First-principles data

gaseous GeCl3(NCO), name: trichloro(isocyanato)germane | binary-encounter-Bethe (BEB) theory on G0W0 levels//ωB97X-D3(BJ) (remark: not checked against measurements) | electron energy at the peak of the ionization cross section 76 eV
AlN (10-10) face with all top aluminum sites singly occupied by NH2 and all top nitrogen sites singly occupied by hydrogen, Si atom (bonded to 2 H and 2 Cl, and to 2 N of the surface) of intact adsorbed SiH2Cl2, θ = 1.08 nm⁻² | HSE06 ΔSCF on r2SCAN+rVV10 geometries (remark: its lab check passed, but had no case like this; partly dissociated, with a bond stretched by over 18%) | core-level Si 2p3/2 binding energy (from the vacuum level of the adsorbate-free surface, calibrated to one measured line) 105.27 eV
excess carbon atom in a-Ir45Ta55, average over simulation cells | r2SCAN meta-GGA (remark: not checked against measurements; a learned potential made the glass) | zero-point correction to the activation energy of diffusion -0.04 eV
Al4Sb3As in P-43m, Zn on Al's site, an ordered alloy, in the growth that favours it most, with chemical potentials relative to the elements of 0 eV for Zn and -0.37 eV for Al | r2SCAN+rVV10 with HSE06 band edges (remark: not checked against measurements) | formation energy with Fermi level at valence band top (charge 0) 0.77 eV | formation energy with Fermi level at valence band top (charge -1) 0.90 eV | formation energy with Fermi level in mid gap 0.19 eV
cubic BAs in F-43m, interstitial Hf, in the lowest form on its migration path | DD-r2SCAN (remark: not checked against measurements) | lowest principal value of the elastic dipole (positive if it expands the crystal) (charge 0) 11.9 eV | middle principal value of the elastic dipole (positive if it expands the crystal) (charge 0) 11.9 eV | highest principal value of the elastic dipole (positive if it expands the crystal) (charge 0) 51.5 eV
rhombohedral LaAlO3 in R-3c, N_O defect, optimal growth conditions for doping, N at -1.03 eV and O at -4.43 eV on a chemical-potential scale where the pure elements are 0 | r2SCAN with HSE06 band edges (remark: not checked against measurements) | formation energy with Fermi level at valence band top (charge +3) -1.39 eV | formation energy with Fermi level at valence band top (charge +2) -0.25 eV | formation energy with Fermi level at valence band top (charge +1) 0.79 eV | formation energy with Fermi level at valence band top (charge 0) 2.19 eV | formation energy with Fermi level at valence band top (charge -1) 4.24 eV | formation energy with Fermi level in mid gap 1.58 eV
gas-phase ion-pair formation e⁻ + Pt(MeCp)Me2(NH2) → PtMe2(NH2)⁺ + MeCp⁻ + e⁻ | B2GP-PLYP-D3(BJ)//ωB97X-D3(BJ) (remark: not checked against measurements) | thermochemical threshold energy at 0 K 8.37 eV
γ-InSe in space group R3m with Sn on 3.12% of its In sites, N(Sn) = 5.3×10²⁰ cm⁻³, bulk layered crystal, periodic array of neutral dopants, site beside 3 Se and 1 In (in its layer's upper half, along z), at the undoped r2SCAN+rVV10 lattice, site symmetry m, no spin-orbit coupling | TASK on r2SCAN+rVV10 geometries (remark: not checked against measurements; another form is close in energy, and other methods may prefer it) | band velocity relative to the undoped band's (corrected for the array's band folding, conduction band, at the level that one electron per dopant would reach) 0.96 | spectral weight kept by the unfolded band (conduction band, at the level that one electron per dopant would reach) 95 % | share of the band on Sn (conduction band, at the level that one electron per dopant would reach) 4.3 % | share of the band on the replaced atom before doping (conduction band, at the level that one electron per dopant would reach) 1.3 %